Calculated properties

HSE06 on r2SCAN geometries predicts that V-doped ZnO (P63mc, 6.25% of Zn sites substituted, 2.6×10²¹ cm⁻³) (periodic array of neutral dopants, at the undoped r2SCAN lattice, no spin-orbit coupling) (remark: not checked against measurements) has a mean energy of the lowest majority-spin V d level in the conduction band above the valence band edge of 4.89 eV, an onset of the lowest majority-spin V d-derived states in the conduction band above the VBM of 4.68 eV, a top of the lowest majority-spin V d level in the conduction band above the valence band edge of 5.06 eV, an electron filling of the lowest-lying majority-spin vanadium d level within the conduction band of 0.0 % and a share on V of the lowest majority-spin V d level in the conduction band of 66 %.